Compound  Symmetry  System  Method  Remark  Result
C1 W1  P-6m2  S randomly substituted for C, concentration 24% on the carbon sublattice, 11.8 per 100 sites overall, frozen ions, orientationally averaged  LDA + Kubo-Greenwood on PBEsol geometries  not checked against measurements  residual resistivity ρ_0 77.0 uOhm cm; specific residual resistivity of the defects ρ_0/c 6.5 μΩ cm per % of sites
Si1 Zr1  Cmcm  Si randomly substituted for Zr, concentration 12% on the zirconium sublattice, 6.2 per 100 sites overall, frozen ions, orientationally averaged  PBEsol + Kubo-Greenwood  not checked against measurements; many defects may have changed form on relaxing; not fully relaxed  residual resistivity ρ_0 146 uOhm cm; specific residual resistivity of the defects ρ_0/c 23 μΩ cm per % of sites
Ti  P63/mmc  C atoms dispersed at random in the lattice interstices, mean over directions with stationary atoms, 12.0 defects for every 100 sites of the host lattice  PBEsol + Kubo-Greenwood  not checked against measurements  residual resistivity ρ_0 135 uOhm cm; specific residual resistivity of the defects ρ_0/c 11 μΩ cm per % of sites
Ni2 Si1  Pnma  Si randomly substituted for Ni, concentration 9% on the nickel sublattice, 6.2 per 100 sites overall, frozen ions, orientationally averaged  PBEsol + Kubo-Greenwood  not checked against measurements  residual resistivity ρ_0 72.4 uOhm cm; specific residual resistivity of the defects ρ_0/c 12 μΩ cm per % of sites
Al3Y with an amorphous structure  -  melt-quench model, fixed atomic positions  r²SCAN + Kubo-Greenwood on PBEsol geometries  this method missed its lab check on glasses; a learned potential made the glass  residual resistivity 130 uOhm cm
Ru80Si20 with an amorphous structure  -  melt-quench model, fixed atomic positions  r²SCAN + Kubo-Greenwood on PBEsol geometries  this method missed its lab check on glasses; a learned potential made the glass  residual resistivity 129 uOhm cm
TaC  Fm-3m  randomly placed O atoms on C sites, 2.9 per 100 lattice sites, or 6% of the C sites, atoms at rest, averaged over directions  PBEsol + Kubo-Greenwood  not checked against measurements  residual resistivity ρ_0 30.1 uOhm cm; specific residual resistivity of the defects ρ_0/c 10 μΩ cm per % of sites
Sc80Al20 with an amorphous structure  -  melt-quench model, fixed atomic positions  PBEsol + Kubo-Greenwood  the same calculation in r2SCAN missed its lab check on glasses; a learned potential made the glass  residual resistivity 214 uOhm cm
Si2 W1  I4/mmm  vacancies created by randomly removing Si atoms, concentration 5% on the silicon sublattice, 3.2 per 100 sites overall, frozen ions, orientationally averaged  PBEsol + Kubo-Greenwood  not checked against measurements; the host has few or slow carriers, so it may be off severalfold  residual resistivity ρ_0 99.0 uOhm cm; specific residual resistivity of the defects ρ_0/c 31 μΩ cm per % of sites
TaN  Fm-3m  randomly placed Ta vacancies, 12.0 per 100 lattice sites, or 24% of the Ta sites, atoms at rest, averaged over directions  r²SCAN + Kubo-Greenwood on PBEsol geometries  not checked against measurements; the true value may be far higher, owing to localization; the perfect host distorts too; part may come from the host's own distortion  residual resistivity ρ_0 326 uOhm cm; specific residual resistivity of the defects ρ_0/c 27 μΩ cm per % of sites
Co1 Si1  P213  C randomly substituted for Si, concentration 24% on the silicon sublattice, 12.0 per 100 sites overall, frozen ions, orientationally averaged  LDA + Kubo-Greenwood on PBEsol geometries  not checked against measurements; unreliable and perhaps mostly an artifact, as the method gives even the perfect crystal a sizable resistivity; the host has few or slow carriers, so it may be off severalfold; many defects may have changed form on relaxing; not fully relaxed  residual resistivity ρ_0 402 uOhm cm; specific residual resistivity of the defects ρ_0/c 34 μΩ cm per % of sites
Si2 Ta1  P6222  Si randomly substituted for Ta, concentration 10% on the tantalum sublattice, 3.2 per 100 sites overall, frozen ions, orientationally averaged  r²SCAN + Kubo-Greenwood on PBEsol geometries  not checked against measurements; many defects may have changed form on relaxing  residual resistivity ρ_0 153 uOhm cm; specific residual resistivity of the defects ρ_0/c 48 μΩ cm per % of sites